cubic PtAl2 (Fm-3m), isolated [100] nanowire with a diameter of 0.94 nm, made, 24 atoms per repeat, as Al16Pt8, 300 K, current along the wire
functional: PBEsol on rescaled r2SCAN geometries
remark: not checked against measurements
ballistic Landauer conductance at μ − E_F = -0.2 eV: 3.06 G₀
ballistic Landauer conductance at μ − E_F = -0.1 eV: 4.23 G₀
ballistic Landauer conductance at μ − E_F = +0.1 eV: 6.24 G₀
ballistic Landauer conductance at μ − E_F = +0.2 eV: 6.95 G₀

Nb (Im-3m), free-standing 0.46 nm diameter [100] nanowire, 3 atoms per repeat, 300 K, current along the wire
functional: PBEsol + non-self-consistent spin-orbit coupling on rescaled r2SCAN geometries
remark: not checked against measurements; functionals differ widely on its moments
ballistic Landauer conductance at μ − E_F = -0.2 eV: 3.95 G₀
ballistic Landauer conductance at μ − E_F = -0.1 eV: 3.99 G₀
ballistic Landauer conductance at μ − E_F = +0.1 eV: 2.92 G₀
ballistic Landauer conductance at μ − E_F = +0.2 eV: 2.27 G₀

cubic Al2Sc (Fd-3m), isolated [110] nanowire with a diameter of 1.19 nm, made, 33 atoms per repeat, as Al22Sc11, 300 K, current along the wire
functional: RPBE on rescaled r2SCAN geometries
remark: not checked against measurements
ballistic Landauer conductance at μ − E_F = -0.2 eV: 5.21 G₀
ballistic Landauer conductance at μ − E_F = -0.1 eV: 5.11 G₀
ballistic Landauer conductance at μ − E_F = +0.1 eV: 3.24 G₀
ballistic Landauer conductance at μ − E_F = +0.2 eV: 2.90 G₀

cubic Mo3Al (Pm-3n), isolated [110] nanowire with a diameter of 0.44 nm, made, 7 atoms per repeat, as Al2Mo5, 300 K, current along the wire
functional: r2SCAN
remark: not checked against measurements; magnetic here, unlike the bulk, perhaps spuriously; functionals differ widely on its moments
ballistic Landauer conductance at μ − E_F = -0.2 eV: 0.639 G₀
ballistic Landauer conductance at μ − E_F = -0.1 eV: 0.264 G₀
ballistic Landauer conductance at μ − E_F = +0.1 eV: 0.355 G₀
ballistic Landauer conductance at μ − E_F = +0.2 eV: 0.951 G₀